DFT results

Q: What does r2SCAN+SOC give for a (110)-oriented orthorhombic Ti3GeC surface (Cmcm) (thickness t = 12.1 Å)?
A: The work function is 3.5 eV.